DFT results

hydroxylated (-111) face of monoclinic-phase HfO<sub>2</sub> with singly coordinated OH at 2.3 nm⁻² and bridging OH at 2.3 nm⁻², gain peak (mostly the antisymmetric C-H stretch of CH3 bonded to Si) in the infrared difference spectrum (after less before, reacting groups only, field normal to the surface, 20 cm-1 line width) of the step O-H* + SiMe3(NMe2) → O-SiMe3* + HNMe2, cell area 1.3 nm²
functional: r2SCAN+rVV10
remark: not checked against measurements; the product may have lower forms
IR intensity increase ΔI per cell, as one line of the same peak height: 12 km/mol

a-InGaZnO<sub>4</sub> obtained at a quenching rate of 270 K ps⁻¹, O atom (neighbours Ga at 1.84 Å (which has 4 O), In at 2.15 Å (6 O), In at 2.18 Å (4 O); 3.61 Å from the defect) at an O vacancy holding one H (charge -1; as H on metal; the missing O was bonded to 2 In and 1 Ga; nearest metals In at 1.8 Å, Ga at 2.1 Å, In at 2.4 Å, In at 3.5 Å and Ga at 3.5 Å)
functional: LAK ΔSCF on r2SCAN geometries
remark: not checked against measurements; a learned potential made the glass; it may ionize in a larger cell; metals trap two of the electrons, and in HSE06 such forms are almost never as stable as charge +1; without the cell's charged background, about 0.2 eV higher per unit of positive charge
O 1s core-level binding energy shift relative to the O average in the defect-free film: -0.74 eV

RuF5(a) → RuF4(a) + F(a) on the Al-terminated (100) face of RuAl
functional: harmonic transition-state theory on rev-vdW-DF2
remark: this method missed its lab check on barriers; it probably has a faster way to split
log10 k<sub>fwd</sub> (s⁻¹) at 200 °C: 6.9
log10 k<sub>fwd</sub> (s⁻¹) at 300 °C: 8.1
log10 k<sub>fwd</sub> (s⁻¹) at 400 °C: 8.9
base-10 logarithm of the per-site reverse rate constant in s⁻¹ at 300 °C and unit coverages: -8.5
log10 of the reactive uptake coefficient per gas-surface collision at T = 300 °C: 0.0

amorphous SiO<sub>2</sub> with 4.1 OH/nm², band of the Si-H stretch of SiH bonded to two Cl and O (one mode per cell) at the reacting site before the step O-SiHCl2* + H2O → O-SiHCl(OH)* + HCl (earlier: SiHCl3 binds at O-H and loses Cl as HCl), cell area 1.5 nm²
functional: rev-vdW-DF2
remark: such values missed their lab check in r2SCAN+rVV10; one small patch, and a learned potential made the glass
vibrational frequency in the harmonic approximation: 2254 cm^-1

bare c(4×4)β-reconstructed GaAs(001) surface, reaction Zn(CH3)2(g) → ZnCH3* + CH3* (dissociative adsorption) at the two atoms of one dimer (bare As and bare As), central dimer of the block, 1.28 nm² surface cell
functional: HSE06-D3(BJ)//r2SCAN+rVV10
remark: not checked against measurements
E<sub>ads</sub> before reaction (negative = bound): -0.60 eV

LuSi (Cmcm, no. 63), Si self-interstitial
functional: LAK + defect scattering theory
remark: not checked against measurements
direction-averaged residual resistivity per atomic percent in the dilute limit: 45.3 μΩ cm per at.%

Ga<sub>7</sub>Cs (R-3m, no. 166), crystal structure from r2SCAN
functional: HSE06
mean Fermi velocity v<sub>F</sub>: 6.65 ×10⁵ m/s

2H-MoS2 (P63/mmc), Te on S's site
functional: HSE06
only stable charge state: 0.00 e

isolated system of one neutral iodine atom and one neutral tantalum atom, lowest-lying state found, unrestricted orbitals
functional: scalar-relativistic MP2
remark: unlike r2SCAN's
N<sub>α</sub> − N<sub>β</sub> at R = 1.5 Å: 2
N<sub>α</sub> − N<sub>β</sub> at R = 1.6 Å: 2
N<sub>α</sub> − N<sub>β</sub> at R = 1.8 Å: 2
N<sub>α</sub> − N<sub>β</sub> at R = 2.2 Å: 2

gas-phase dissociation IrCp(PH3)⁻ → Ir(PH3)⁻ + Cp
functional: ωB97M-V//ωB97X-D3(BJ)
remark: not checked against measurements; a ground state's spin is unsure
fragmentation energy at 0 K: 3.58 eV

Ta<sub>4</sub>N<sub>3</sub> (I4/mmm, no. 139), Ta-site Mo, ordered alloy, lowest of the nonequivalent sites, rich conditions capped by the pure elements or the onset of spontaneous vacancies, other compounds excluded
functional: RPBE on r2SCAN geometries
remark: not checked against measurements
dissolution energy of Mo from bulk Mo (Ta-rich): 0.67 eV
dissolution energy of Mo from bulk Mo (N-rich): 0.59 eV

formation of Mo(NH<sub>2</sub>)(HF)* from Mo(NH<sub>3</sub>)F* on the Mo/N-terminated (001) surface of β-Mo<sub>2</sub>N
functional: harmonic transition-state theory on RPBE//rev-vdW-DF2
remark: probably too high; no saddle, and the path may rise further
log10 k<sub>fwd</sub> (s⁻¹) at 200 °C: -2.1
log10 k<sub>fwd</sub> (s⁻¹) at 300 °C: 0.8
log10 k<sub>fwd</sub> (s⁻¹) at 400 °C: 2.9
log10 of the reverse rate constant in s⁻¹ at 300 °C: 9.1

amorphous In-Ga-Zn oxide (In:Ga:Zn = 1:3:2), Ga atom (bonded to 4 O; 3.68 Å from the defect) at interstitial H (charge -1; as H on metal; nearest metals Ga at 1.6 Å, Ga at 2.4 Å, Zn at 2.4 Å, Ga at 2.8 Å and Zn at 2.9 Å)
functional: HSE06 on r2SCAN geometries
remark: such values missed their lab check; a learned potential made the glass; usually not the lowest form at this charge; includes a lasting rearrangement of the glass
⁷¹Ga quadrupole coupling C_Q (eQV_zz/h): -17.3 MHz

β-Si<sub>3</sub>N<sub>4</sub>, interstitial Ta atom, charge 0, spin 1/2, about S6 symmetry, nucleus: Si with 4 N at 1.73 to 1.75 Å, 3.48 Å from the atom with the most spin, mean of 6 alike
functional: HSE06
site spin magnetisation (Voronoi-cell integration): 0.003 electrons

a shorted capacitor of polar (Pca21) Hf0.5Zr0.5O2 (001) between Au(111) electrodes, 8 cation planes thick, ordered alloy, fcc Au strained to fit the film, abrupt single-domain model, polarization counted from cubic fluorite
functional: PBEsol on r2SCAN+rVV10 geometries
remark: not checked against measurements; an electrode reconstructed
internal electric field along the film normal (positive along the polarization): -0.3 MV/cm

the gas-phase reaction Al(iBu)Cl2 → AlHCl2 + Me2C=CH2
functional: ωB97M(2)//PBE0-D3(BJ)
remark: the same calculation in ωB97M-V missed its lab check
one-step activation enthalpy at 298 K: 122.8 kJ mol⁻¹